DFT results

Sb on Zr's site in amorphous Ni50Zr50, mean over sites by RPBE on r2SCAN geometries (remark: the same calculation in r2SCAN missed its lab check; a learned potential made the glass; only 2 sites gave a value; sites were chosen for an easy hop of the host's atom) => vacancy-hop activation energy relative to Zr self-diffusion (migration barrier difference minus binding energy) 0.07 eV
substitutional bismuth on an zirconium site in a-Ru50Zr50, mean over sites by r2SCAN (remark: this method missed its lab check; a learned potential made the glass; only 1 site gave a value; sites were chosen for an easy hop of the host's atom) => vacancy-hop activation energy relative to Zr self-diffusion (migration barrier difference minus binding energy) -0.45 eV